First-principles data

Crystal	System	Theory	Remark	Result
otherwise H-terminated Ge(001)-(2×1)	reaction GeH3* + H* → GeH2* + H2(g) (elimination from an adsorbed fragment; the group's H leaves with the other site's H) at neighbouring atoms of two dimers in one row (Ge-GeH3 and Ge-H), 2.56 nm² slab cell	HSE06-D3(BJ)//r²SCAN+rVV10 with a CCSD(T) cluster correction	not checked against measurements	E_rxn to fully separated products 1.00 eV; reaction energy ΔE before by-product desorption, products adsorbed 2.36 eV
the reaction NH* + O* → OH* + N* on Si-terminated Mo3Si(110)	-	r²SCAN+rVV10//rev-vdW-DF2	not checked against measurements	reaction energy at infinite separation of the adsorbed species 0.73 eV
Mo(NH)Br* dissociation to MoNBr* and H* on the Mo/N termination of β-Mo₂N(001)	-	RPBE//rev-vdW-DF2	this method puts whole depositions too far uphill	reaction energy at infinite separation of the adsorbed species -0.01 eV
bare Ru(0001) slab	reaction Hacac → acac* + H* (by O-H scission; Hacac = acetylacetone (enol)), lateral cell area: 1.01 nm²	rev-vdW-DF2//r²SCAN+rVV10	not checked against measurements	ΔEr for forming the adsorbed products from the non-interacting reactants, with the surface annealed -2.08 eV
elementary step SiH₂I* → SiH₂* + I* on the Si-terminated (210) surface of TiSi (cell with b < c < a)	-	r²SCAN+rVV10//rev-vdW-DF2	not checked against measurements	reaction energy at infinite separation of the adsorbed species -0.07 eV
H-covered GaN(0001), with one Si atom in the nearest like top site that isn't bonded to the site	reaction H* + H* → H2(g) (recombinative desorption) at two neighbouring top atoms (Ga-H and Ga-H), fractional H surface coverage 0.75, slab supercell with 1.05 nm² surface area per side	HSE06-D3(BJ)//r²SCAN+rVV10	not checked against measurements	reaction energy ΔE before by-product desorption, products adsorbed 2.09 eV
methylated a-SiO₂ (SiOCH model) with 2.8 Si-CH₃ and 1.4 OH per nm²	reaction O-H* + HBpin → O-B(pin)* + H2 (HBpin = pinacolborane), lateral cell area: 1.45 nm²	ωB97M-V//r²SCAN+rVV10	not checked against measurements; one patch of a glass that a learned potential made; the slab may have a lower form	energy of the adsorbed products relative to the separated reactants -1.34 eV; E(separated products) − E(separated reactants) -1.25 eV; product desorption energy 0.09 eV
bare Co(0001) slab	reaction MoO2Cl2 → MoO2Cl* + Cl* at a full inhibitor layer of aniline (bound by aniline → C6H6N* + ½ H2; 2.0 per nm²), lateral cell area: 1.47 nm²	r²SCAN+rVV10	not checked against measurements; the inhibitors move aside, over an unknown barrier	energy of the adsorbed products relative to the separated reactants -2.85 eV